Simulation summary

According to GGA-PBEsol, SnNi4Lu (space group F-43m, #216) (+0.5% (001) biaxial strain) has a density of states within about 0.2 eV of the Fermi level of 0.848 states/eV per atom, an energy relative to the unstrained cell of 0.380 meV/atom and a mean in-plane stress, positive in tension of 0.964 GPa. According to r2SCAN meta-GGA, L10 FeNi (pressurized to 9 GPa) has a density of states within about 0.2 eV of the Fermi level of 0.554 states/eV per atom, a mean Fermi velocity of 5.541 10⁵ m/s, a spin polarisation near the Fermi level of -54.44 % and a largest spin moment on one atom of 2.857 μB. Experimentally, Fe0.5Ni0.5 (alloy, Fm-3m) at ambient pressure has an ordered moment of 2.6 μB (for Fe, neutron diffraction and magnetometry). According to DFT-LDA, CSi3 (space group P3m1, #156) (strained +5.4% in shear between [0001] and [1-100]) has a density of states within about 0.2 eV of the Fermi level of 0.228 states/eV per atom, a mean Fermi velocity of 5.533 10⁵ m/s, an energy relative to the unstrained cell of 8.914 meV/atom and a shear stress of 3.709 GPa. At the GGA-PBEsol level, Bi5Hf3La (space group P-62m, #189) shows a density of states within about 0.2 eV of the Fermi level of 0.538 states/eV per atom. According to PBE+D3(BJ), Ta2WS6 (space group Cm) (+1.5% biaxial strain in the (001) plane) has a density of states within about 0.2 eV of the Fermi level of 0.541 states/eV per atom, an energy relative to the unstrained cell of 6.440 meV/atom and a mean in-plane stress, positive in tension of 3.902 GPa. According to SCAN, ordered Ta0.5Nb0.5Se4 (space group P422, #89) (+0.8% (001) biaxial strain) has a density of states within about 0.2 eV of the Fermi level of 0.246 states/eV per atom. According to GGA-PBEsol, ordered Mo0.5W0.5B4 (space group C2/m, #12) ([001] axis strained uniaxially by +2.4%) has a density of states within about 0.2 eV of the Fermi level of 0.102 states/eV per atom, an energy relative to the unstrained cell of 9.226 meV/atom and a uniaxial stress, positive in tension of 14.49 GPa. According to vdW-DF-cx, NiRuSi4 (space group R-3m, #166) has a density of states within about 0.2 eV of the Fermi level of 0.347 states/eV per atom.